DFT results

We ran r2SCAN on a (110) slab of Mo1 Sc1 W2 in F4̄3m and found that its electron work function is 4.32 eV.
When As2 O7 Ti1 in C2 is calculated with r2SCAN, the magnetization M is 0.00 Bohr magnetons per atom.
When K1 Pt4 Y1 in R3̄m is calculated with r²SCAN, for its lowest face, the surface formation energy per unit area is 0.67 J/m2 and the work function is 2.22 eV.
We ran r2SCAN on Bi1 Li1 O3 in R3c and found that its magnetization M is 0.00 Bohr magnetons per atom.
When Ru2VGa in Fm-3m is calculated with r²SCAN+rVV10, the bulk modulus B0 is 268 GPa.
When the (1-10) surface of YAc8Sc7O24 in P-1 is calculated with r2SCAN, the surface energy is 1.21 J/m2.
When a neutral Bi monovacancy in Bi1 O6 Y3 in Ia3̄ (Bi-rich) is calculated with r2SCAN, the ΔEf is 4.55 eV.
We ran r2SCAN on O6 Sc1 Ti2 V1 in R3 and found that its V/N is 10.7 Å3/atom.